Calculated properties

Q: What does SevenNet-l3i5+D3(BJ) (machine-learned potential) give for a neutral Sc vacancy (V_Sc) (site 1 of 2) in ScYN2 (C2/m, monoclinic) (32-atom cell, from the pure elements)?
A: The energy of formation is 8.4 eV.

Task: estimate the r2SCAN+SOC result for a neutral Pt vacancy (V_Pt) (next to 3 Al, 5 Cu and 3 Pt) in Al3Cu3Pt4 (P1, triclinic) (30-atom cell, from the pure elements) (remark: doubtful: it includes the strain energy of another functional's geometry).
Answer: energy of formation 2.1 eV

Task: estimate the DFT-HSE06 result for a neutral O vacancy (site 6 of 6) in KZnB3O6 (P-1) (44-atom cell, from the pure elements).
Answer: energy of formation 6.1 eV

Task: estimate the DFT-PBEsol result for a neutral Sr vacancy (V_Sr) (site 1 of 2) in LaSr2NaS4 (P2/m, monoclinic) (32-atom cell, from the pure elements).
Answer: energy of formation 7.0 eV

Q: What does rev-vdW-DF2 give for a neutral Si vacancy (V_Si) in Y8Si3Te3Se (R-3m, rhombohedral) (30-atom cell, from the pure elements) (remark: doubtful: it includes the strain energy of another functional's geometry)?
A: The energy of formation is 2.6 eV.

Q: What does SevenNet-l3i5 (machine-learned potential) give for a neutral Fe vacancy (V_Fe) (next to 8 Fe) in NiPt2Co2Fe11 (Pmm2, orthorhombic) (32-atom cell, from the pure elements)?
A: The energy of formation is 1.4 eV.

Task: estimate the SevenNet-0 (machine-learned potential) result for a neutral P-on-Pb antisite defect (P_Pb) in PbKP (P63mc, hexagonal) (24-atom cell, from the pure elements).
Answer: energy of formation -0.1 eV

Task: estimate the DFT-PBEsol result for a neutral As interstitial (As_i) in In6P3As2Sb (Pm, monoclinic) (24-atom cell, from the pure elements).
Answer: energy of formation 1.9 eV

Task: estimate the DFT-r2SCAN result for a neutral Cr-on-La antisite defect (Cr_La) in CrLaF6 (Fm-3m, cubic) (32-atom cell, from the pure elements).
Answer: energy of formation 8.1 eV

Task: estimate the N12 result for a neutral P vacancy (V_P) (site 6 of 7) in Al4Ga2InP7 (Imm2, orthorhombic) (28-atom cell, from the pure elements) (remark: doubtful: it includes the strain energy of another functional's geometry).
Answer: energy of formation 3.4 eV

Task: estimate the MACE-MPA-0 (machine-learned potential) result for a neutral Co vacancy (V_Co) (next to 2 Co, 4 Fe, 4 Ni and 2 Pt) in Ni3PtCo2Fe2 (Pmm2, orthorhombic) (32-atom cell, from the pure elements).
Answer: energy of formation 1.6 eV

Task: estimate the PET-MAD-S 1.6 (machine-learned potential) result for a neutral Al vacancy (site 1 of 3) in InAlSb2 (Pm) (48-atom cell, from the pure elements).
Answer: energy of formation 2.5 eV

Q: What does r2SCAN+SOC give for a neutral Cu vacancy (V_Cu) in CuBaAs (P63/mmc, hexagonal) (24-atom cell, from the pure elements)?
A: The energy of formation is 0.4 eV.

Task: estimate the optB88-vdW result for a neutral O interstitial in Sc2Co3Pt (R-3m) (24-atom cell, from the pure elements) (remark: doubtful: it includes the strain energy of another functional's geometry).
Answer: energy of formation -2.4 eV

Q: What does PBEsol+D3(BJ)-ATM give for a neutral Ca vacancy (V_Ca) in Ca3SbBr3 (Pm-3m, cubic) (28-atom cell, from the pure elements) (remark: doubtful: it includes the strain energy of another functional's geometry)?
A: The energy of formation is 5.0 eV.

Q: What does PET-MAD-S 1.6 (machine-learned potential) give for a neutral Cd vacancy (V_Cd) in L10 CdPd (32-atom cell, Pd-rich)?
A: The energy of formation is 0.8 eV.